Calculated properties

tetragonal Ga4LaSr [#119], lattice parameters set to SrLaSi4 values by r2SCAN+D3(BJ) -> average DOS within approximately ±0.2 eV of the Fermi level 0.683 states/eV per atom
GaP [Fm-3m], on the lattice of InP by SG4 -> average DOS within approximately ±0.2 eV of the Fermi level 0.657 states/eV per atom, average Fermi velocity 7.513 10⁵ m/s
tetragonal Cu3MoTi4 [#123] by r2SCAN -> average DOS within approximately ±0.2 eV of the Fermi level 0.783 states/eV per atom, spin polarization P close to the Fermi level 0.12 %, largest on-site spin moment 0.791 μ_B
triclinic LaO4Pt [#2] by PBEsol -> average DOS within approximately ±0.2 eV of the Fermi level 0.559 states/eV per atom, shear modulus (VRH average) 32.77 GPa, Young's modulus E in the Hill approximation 88.08 GPa, Poisson's ratio (Hill) 0.344, longitudinal sound velocity vl (polycrystalline) 4.197 km s⁻¹, transverse sound velocity vt of the polycrystalline aggregate 2.048 km s⁻¹
FeNi2S4 [C2/m] by optB86b-vdW -> average DOS within approximately ±0.2 eV of the Fermi level 0.722 states/eV per atom, spin polarization P close to the Fermi level -19.45 %, largest on-site spin moment 2.365 μ_B
trigonal GaIn2La3 [#164], [11-20] axis strained uniaxially by +1.5% by LDA -> average DOS within approximately ±0.2 eV of the Fermi level 0.679 states/eV per atom
moncheite (platinum ditelluride), -2.4% equibiaxial strain in (0001) by rev-vdW-DF2 -> average DOS within approximately ±0.2 eV of the Fermi level 0.428 states/eV per atom, average Fermi velocity 5.187 10⁵ m/s, energy difference ΔE with respect to the unstrained lattice 13.83 meV per atom, mean in-plane stress (negative in compression) -3.528 GPa
tetragonal Au2Cu2SbSn [#107] by r2SCAN+SOC -> average DOS within approximately ±0.2 eV of the Fermi level 0.289 states/eV per atom
CNb2Sb MAX phase [#194] by LDA (VWN)+SOC -> average DOS within approximately ±0.2 eV of the Fermi level 0.548 states/eV per atom
VS [Pnma], -1% biaxial strain in the (001) plane by PBEsol -> average DOS within approximately ±0.2 eV of the Fermi level 0.899 states/eV per atom, energy difference ΔE with respect to the unstrained lattice 2.359 meV per atom, mean in-plane stress (negative in compression) -2.914 GPa
orthorhombic BaCu3O5Sr [#38], -3% equibiaxial strain in (001) by MS1 -> average DOS within approximately ±0.2 eV of the Fermi level 0.205 states/eV per atom
orthorhombic MoTi2 [#69] by HISS -> average DOS within approximately ±0.2 eV of the Fermi level 1.019 states/eV per atom, average Fermi velocity 3.050 10⁵ m/s
tetragonal AgCu5Ru2 [#123] by MS1 -> average DOS within approximately ±0.2 eV of the Fermi level 0.455 states/eV per atom
tetragonal Al4Hf2La [#139], lattice parameters set to LaNb2Al4 values by TPSS -> average DOS within approximately ±0.2 eV of the Fermi level 0.906 states/eV per atom
cubic Ag3AsSe4 [#215], -0.8% equibiaxial strain in (111) by PBEsol (remark: doubtful) -> average DOS within approximately ±0.2 eV of the Fermi level 0.472 states/eV per atom
tetragonal Al5Cu4Ru [#83] by OFR2 -> average DOS within approximately ±0.2 eV of the Fermi level 0.211 states/eV per atom